Calculated properties

When monoclinic Zn2Sn2AsBi3 in C2 is calculated with SevenNet-l3i5 (machine-learned potential), the Hill-averaged shear modulus GH is 9.05 GPa, the modulus of elasticity (Hill average) is 25.14 GPa, the highest Γ-point phonon frequency of the simulation cell is 202.7 cm⁻¹, the Poisson's ratio (Hill) is 0.389, the longitudinal wave velocity of the polycrystalline aggregate is 2.738 km/s and the S-wave velocity of the polycrystalline material is 1.166 km/s.

We ran SevenNet-l3i5 (machine-learned potential) on trigonal YGa4ScN6 in P3m1 (remark: doubtful: the cell is unstable against strain in DFT) and found that its Hill-averaged shear modulus GH is 53.66 GPa, its modulus of elasticity (Hill average) is 144.2 GPa, its single-crystal elastic constant C11 is 247.4 GPa, its single-crystal elastic constant C12 is 103.0 GPa, its single-crystal elastic constant C13 is 101.5 GPa and its single-crystal elastic constant C33 is 284.9 GPa.

We ran PET-OMat-S (machine-learned potential) on tetragonal NbIn3 in I4/mmm and found that its Hill-averaged shear modulus GH is 40.86 GPa, its modulus of elasticity (Hill average) is 106.1 GPa, its single-crystal elastic constant C11 is 137.6 GPa, its single-crystal elastic constant C12 is 92.30 GPa, its single-crystal elastic constant C13 is 42.13 GPa and its single-crystal elastic constant C33 is 161.4 GPa.

We ran DFT-PBEsol on InGa5Sb5As in P3m1 and found that its Hill-averaged shear modulus GH is 28.25 GPa, its modulus of elasticity (Hill average) is 71.52 GPa, its single-crystal elastic constant C11 is 91.42 GPa, its single-crystal elastic constant C12 is 32.63 GPa, its single-crystal elastic constant C13 is 26.97 GPa and its single-crystal elastic constant C33 is 102.5 GPa.

We ran PET-OMat-S (machine-learned potential) on tetragonal AgNiSn in P42/mmc and found that its Hill-averaged shear modulus GH is 35.30 GPa, its modulus of elasticity (Hill average) is 94.29 GPa, its single-crystal elastic constant C11 is 157.2 GPa, its single-crystal elastic constant C12 is 34.77 GPa, its single-crystal elastic constant C13 is 82.18 GPa and its single-crystal elastic constant C33 is 161.4 GPa.

We ran DFT (r2SCAN) on monoclinic Ca2VO3 in C2/m and found that its Hill-averaged shear modulus GH is 93.57 GPa, its modulus of elasticity (Hill average) is 229.2 GPa, its highest spin moment of any atom is 2.315 Bohr magnetons, its Poisson's ratio (Hill) is 0.225, its longitudinal wave velocity of the polycrystalline aggregate is 8.053 km/s and its S-wave velocity of the polycrystalline material is 4.798 km/s.

When GeSiO4 in P2/c is calculated with DFT-PBEsol, the Hill-averaged shear modulus GH is 170.5 GPa, the modulus of elasticity (Hill average) is 423.4 GPa, the Poisson's ratio (Hill) is 0.242, the longitudinal wave velocity of the polycrystalline aggregate is 9.634 km/s and the S-wave velocity of the polycrystalline material is 5.624 km/s.

When MgCoNi2C in P4/mmm is calculated with PET-OMat-S (machine-learned potential), the Hill-averaged shear modulus GH is 78.69 GPa, the modulus of elasticity (Hill average) is 206.3 GPa, the single-crystal elastic constant C11 is 324.2 GPa, the single-crystal elastic constant C12 is 108.8 GPa, the single-crystal elastic constant C13 is 99.43 GPa and the single-crystal elastic constant C33 is 375.1 GPa.

We ran PET-OMAD-S (machine-learned potential) on TiRuIrGa in F-43m and found that its Hill-averaged shear modulus GH is 115.0 GPa, its modulus of elasticity (Hill average) is 295.0 GPa, its single-crystal elastic constant C11 is 368.2 GPa, its single-crystal elastic constant C12 is 155.3 GPa, its single-crystal elastic constant C44 is 121.1 GPa and its Poisson's ratio (Hill) is 0.283.

When monoclinic aluminum orthoarsenate in P2/c is calculated with CHGNet 0.3.0 (machine-learned potential), the Hill-averaged shear modulus GH is 108.9 GPa, the modulus of elasticity (Hill average) is 278.4 GPa, the Poisson's ratio (Hill) is 0.278, the longitudinal wave velocity of the polycrystalline aggregate is 8.409 km/s, the S-wave velocity of the polycrystalline material is 4.663 km/s and the Debye characteristic temperature from elastic data is 738.9 K.

When tetragonal AuAgIn in P4/nmm is calculated with PET-OMat-S (machine-learned potential), the Hill-averaged shear modulus GH is 7.72 GPa, the modulus of elasticity (Hill average) is 22.32 GPa, the single-crystal elastic constant C11 is 65.98 GPa, the single-crystal elastic constant C12 is 60.91 GPa, the single-crystal elastic constant C13 is 63.47 GPa and the single-crystal elastic constant C33 is 160.5 GPa.

When monoclinic B2Al2PSb2As in C2 is calculated with PET-OMAD-S (machine-learned potential), the Hill-averaged shear modulus GH is 47.55 GPa, the modulus of elasticity (Hill average) is 119.8 GPa, the Poisson's ratio (Hill) is 0.260, the HV (empirical estimate) is 7.181 GPa, the longitudinal wave velocity of the polycrystalline aggregate is 5.712 km/s and the S-wave velocity of the polycrystalline material is 3.252 km/s.

We ran SevenNet-l3i5 (machine-learned potential) on BaLaSn2O6 in Fm-3m and found that its Hill-averaged shear modulus GH is 76.20 GPa, its modulus of elasticity (Hill average) is 193.4 GPa, its single-crystal elastic constant C11 is 272.0 GPa, its single-crystal elastic constant C12 is 73.08 GPa, its single-crystal elastic constant C44 is 63.71 GPa and its Poisson's ratio (Hill) is 0.269.

We ran PET-OMAD-S (machine-learned potential) on tetragonal Nb8Cu3Ag in I4mm and found that its Hill-averaged shear modulus GH is 36.95 GPa, its modulus of elasticity (Hill average) is 102.7 GPa, its highest Γ-point phonon frequency of the simulation cell is 224.0 cm⁻¹, its excess enthalpy over a mechanical mixture of P4/nmm Nb2Cu and P4/nmm Nb2Ag is 13.09 meV per atom, its Poisson's ratio (Hill) is 0.389 and its longitudinal wave velocity of the polycrystalline aggregate is 4.769 km/s.

We ran EAM (force field) on trigonal Co3Ag2Cu3 in P3m1 and found that its Hill-averaged shear modulus GH is 36.74 GPa, its modulus of elasticity (Hill average) is 100.5 GPa, its single-crystal elastic constant C11 is 177.4 GPa, its single-crystal elastic constant C12 is 112.7 GPa, its single-crystal elastic constant C13 is 85.80 GPa and its single-crystal elastic constant C33 is 219.7 GPa.

When tetragonal RbMgTlF4 in I4mm is calculated with SevenNet-l3i5 (machine-learned potential), the Hill-averaged shear modulus GH is 16.05 GPa, the modulus of elasticity (Hill average) is 41.27 GPa, the single-crystal elastic constant C11 is 72.48 GPa, the single-crystal elastic constant C12 is 26.06 GPa, the single-crystal elastic constant C13 is 17.86 GPa and the single-crystal elastic constant C33 is 37.77 GPa.

When tetragonal Hg2SnGeAs4 in I-4 is calculated with PET-OMat-S (machine-learned potential), the Hill-averaged shear modulus GH is 21.86 GPa, the modulus of elasticity (Hill average) is 57.48 GPa, the single-crystal elastic constant C11 is 70.94 GPa, the single-crystal elastic constant C12 is 42.12 GPa, the single-crystal elastic constant C13 is 42.61 GPa and the single-crystal elastic constant C33 is 69.36 GPa.

We ran DFT (LDA) on orthorhombic Zn2Cd2SSe2Te in Amm2 and found that its Hill-averaged shear modulus GH is 21.82 GPa, its modulus of elasticity (Hill average) is 58.44 GPa, its highest Γ-point phonon frequency of the simulation cell is 260.0 cm⁻¹, its excess enthalpy over a mechanical mixture of Amm2 Cd4SSe2Te and Amm2 Zn4SSe2Te is 15.06 meV per atom, its Poisson's ratio (Hill) is 0.339 and its longitudinal wave velocity of the polycrystalline aggregate is 4.013 km/s.

When CdSnAs2 in P-4m2 is calculated with DFT-PBEsol, the Hill-averaged shear modulus GH is 22.54 GPa, the modulus of elasticity (Hill average) is 59.48 GPa, the single-crystal elastic constant C11 is 87.60 GPa, the single-crystal elastic constant C12 is 31.29 GPa, the single-crystal elastic constant C13 is 45.09 GPa and the single-crystal elastic constant C33 is 76.14 GPa. When CdSnAs2 (I-42d) is measured, the Young's modulus is 75 GPa.

We ran SevenNet-0 (machine-learned potential) on MnFeO3 in R3 and found that its Hill-averaged shear modulus GH is 45.05 GPa, its modulus of elasticity (Hill average) is 119.6 GPa, its single-crystal elastic constant C11 is 178.3 GPa, its single-crystal elastic constant C12 is 91.92 GPa, its single-crystal elastic constant C13 is 77.76 GPa and its single-crystal elastic constant C33 is 189.2 GPa.

We ran PET-OMAD-S+D3(BJ) (machine-learned potential) on tetragonal MgHgZn2S4 in P-4m2 and found that its Hill-averaged shear modulus GH is 22.22 GPa, its modulus of elasticity (Hill average) is 60.39 GPa, its single-crystal elastic constant C11 is 109.0 GPa, its single-crystal elastic constant C12 is 40.77 GPa, its single-crystal elastic constant C13 is 62.63 GPa and its single-crystal elastic constant C33 is 90.74 GPa.

We ran DFT-PBEsol on CdGa2GeAs4 in I-42m and found that its Hill-averaged shear modulus GH is 35.07 GPa, its modulus of elasticity (Hill average) is 89.00 GPa, its single-crystal elastic constant C11 is 97.31 GPa, its single-crystal elastic constant C12 is 47.92 GPa, its single-crystal elastic constant C13 is 48.45 GPa and its single-crystal elastic constant C33 is 93.17 GPa.

When CaPdGa2Sn in I4mm is calculated with PET-OMat-S (machine-learned potential), the Hill-averaged shear modulus GH is 20.64 GPa, the modulus of elasticity (Hill average) is 55.51 GPa, the single-crystal elastic constant C11 is 75.39 GPa, the single-crystal elastic constant C12 is 38.46 GPa, the single-crystal elastic constant C13 is 57.20 GPa and the single-crystal elastic constant C33 is 104.8 GPa.

We ran DFT-PBEsol on rhombohedral Y2ZnGeO6 in R3 and found that its Hill-averaged shear modulus GH is 58.08 GPa, its modulus of elasticity (Hill average) is 151.5 GPa, its single-crystal elastic constant C11 is 282.7 GPa, its single-crystal elastic constant C12 is 153.8 GPa and its single-crystal elastic constant C13 is 73.80 GPa.